crystal  case  method  remark  O–O bond length [Å]  bond length d(O-Si) [Å]  height z (z = 0 at the top heavy atom of the adsorbate-free surface) [Å]
hydroxylated α-cristobalite SiO2(101) (single silanols, 4.9 OH/nm²)  O atom (in C3H9O4Si; bonded to O and Si) of the adsorbed product of the step O-SiMe2(OMe)* + O3 → O-SiMe(OMe)(OOOMe)* (earlier: SiMe2(OMe)2 binds at O-H and loses OMe as MeOH), adsorbed at an areal density of 0.61/nm²  r2SCAN+rVV10  the product may have lower forms  1.45  1.68  2.5